Calculated properties

Formula, Case, Theory, Remark, Net s spin on the atom (in its PAW sphere) [electrons], Net p spin on the atom (in its PAW sphere) [electrons], Net d spin on the atom (in its PAW sphere) [electrons]
amorphous InGaZnO4, "In atom (neighbours O at 2.06, 2.08, 2.15 and 2.27 Å; nearest metal Ga at 3.08 Å; 1.99 Å from the defect) with the most spin in its sphere at an O vacancy (charge +1; the missing O was bonded to 2 In, 1 Ga and 1 Zn; nearest metals In at 2.0 Å, Zn at 2.2 Å, Ga at 2.3 Å, In at 2.8 Å and Zn at 3.2 Å)", LAK on r²SCAN geometries, a learned potential made the glass; it may ionize in a larger cell; this form is never the stable one in HSE06, 0.105, 0.073, 0.003